DFT results

DFT-r2SCAN gives Mg2FeCoGe2 (space group Ibam) a resistivity times mean free path along worst axis of 56.6 ×10⁻¹⁶ Ω m² and a spin polarisation of current of 50 %.
r2SCAN+rVV10 predicts that Sr2MnAlSe5 (space group Cmc2_1) has a resistivity times mean free path along worst axis of 76.4 ×10⁻¹⁶ Ω m² and a spin polarisation of current of 100 %.
DFT-r2SCAN predicts that Y<sub>3</sub>AuZn<sub>3</sub> (space group #44) has a resistivity times mean free path along worst axis of 46.9 ×10⁻¹⁶ Ω m² and a spin polarisation of current of 9 %.
DFT-r2SCAN predicts that YSc<sub>3</sub>Al<sub>8</sub> (space group #160) has a resistivity times mean free path along worst axis of 17.1 ×10⁻¹⁶ Ω m².